Calculated properties

hexagonal AlN (aluminum nitride) in P6_3mc, Ti substituting for Al at an undissociated basal screw dislocation, Burgers vector 1/3⟨11-20⟩, line along ⟨11-20⟩, core structure: shuffle set, in the middle of a six-membered ring, one defect per 12.4 Å of line
functional: DFT (r2SCAN)
remark: not checked against measurements
+1/0 charge-state transition energy at the dislocation core, referenced to the bulk valence band edge: 2.54 eV
0/-1 charge-state transition energy at the dislocation core, referenced to the bulk valence band edge: 3.81 eV
+1/0 charge-state transition energy in the bulk crystal, away from the dislocation, referenced to the bulk valence band edge: 3.24 eV
0/-1 charge-state transition energy in the bulk crystal, away from the dislocation, referenced to the bulk valence band edge: 4.38 eV

cubic GaAs (gallium arsenide) in F-43m, interstitial Ni atom at the Ga-type core of the Frank partial of vacancy character, Burgers vector 1/3⟨111⟩, line along ⟨110⟩, fault plane (111), lowest core structure found, one defect per 16.0 Å of line
functional: HSE06 on r2SCAN geometries
remark: not checked against measurements; includes the potential of a charged line, which depends on the cell
+2/+1 charge-state transition energy at the dislocation core, referenced to the bulk valence band edge: 0.17 eV
+1/0 charge-state transition energy at the dislocation core, referenced to the bulk valence band edge: 0.71 eV
0/-2 charge-state transition energy at the dislocation core, referenced to the bulk valence band edge: 1.13 eV

hexagonal ZnO (zinc oxide) in P6_3mc, interstitial Cu at the threading screw (c-type) dislocation, Burgers vector [0001], line along [0001], lowest core structure found, one defect per 10.4 Å of line
functional: DFT (r2SCAN)
remark: not checked against measurements
+2/+1 charge-state transition energy at the dislocation core, referenced to the bulk valence band edge: 0.23 eV

hexagonal SiC (silicon carbide) in P6_3mc, substitutional Mo on the Si site at the Si-core vacancy-type Frank partial, 4H polytype, Burgers vector 1/4[0001], line along ⟨11-20⟩, fault plane (0001), lowest core structure found, one defect per 12.3 Å of line
functional: HSE06 on r2SCAN geometries
remark: not checked against measurements
0/-1 charge-state transition energy in the bulk crystal, away from the dislocation, referenced to the bulk valence band edge: 3.08 eV

cubic CdTe (cadmium telluride) in F-43m, Na_Cd substitutional defect at a 30° Shockley partial with Te core, Burgers vector 1/6⟨112⟩, line along ⟨110⟩, glide plane (111), lowest core structure found, one defect per 18.5 Å of line
functional: DFT (r2SCAN)
remark: not checked against measurements; includes the potential of a charged line, which depends on the cell
+1/-1 charge-state transition energy at the dislocation core, referenced to the bulk valence band edge: 0.83 eV

Si in Fd-3m, Be on Si's site at the 90° Shockley partial, Burgers vector 1/6⟨112⟩, line along ⟨110⟩, glide plane (111), core structure: glide set, with the single-period reconstruction, one defect per 15.4 Å of line
functional: DFT (r2SCAN)
remark: not checked against measurements
0/-1 charge-state transition energy at the dislocation core, referenced to the bulk valence band edge: 0.44 eV
0/-1 charge-state transition energy in the bulk crystal, away from the dislocation, referenced to the bulk valence band edge: 0.10 eV
-1/-2 charge-state transition energy in the bulk crystal, away from the dislocation, referenced to the bulk valence band edge: 0.29 eV

cubic AlSb (aluminum antimonide) in F-43m, Si_Al substitutional defect at a 30° Shockley partial with Sb core, Burgers vector 1/6⟨112⟩, line along ⟨110⟩, glide plane (111), core structure: glide set, with its core atoms paired along the line, one defect per 17.5 Å of line
functional: DFT (r2SCAN)
remark: not checked against measurements; includes the potential of a charged line, which depends on the cell
+1/-1 charge-state transition energy at the dislocation core, referenced to the bulk valence band edge: 0.53 eV